| Compound | Space group | System | Theory | Remark | Highest phonon wavenumber at q = 0 (without LO–TO splitting) [cm^-1] |
|---|---|---|---|---|---|
| Ag2PAsO6 | #2 | - | DFT-r2SCAN | without LO-TO splitting | 955 |
| Cd6Ga2N | Fm-3m | - | DFT (LDA) | without LO-TO splitting | 333 |
| LaNiO2 | #123 | - | DFT-PBEsol | without LO-TO splitting | 548 |
| MgHg3Se3Te | Pmm2 | - | PET-OMAD-S (machine-learned potential) | without LO-TO splitting | 272 |
| rock-salt MgSe | #225 | +1.8% shear strain between [110] and [001] | DFT-r2SCAN | without LO-TO splitting | 184 |
| ScGa4AlSb6 | #156 | - | DFT-PBEsol | without LO-TO splitting | 317 |
| BSi2P | #122 | - | DFT-r2SCAN | without LO-TO splitting | 764 |
| Ga2AlB3N2P4 | #8 | -0.75% biaxial strain in the (001) plane | DFT-r2SCAN | without LO-TO splitting | 924 |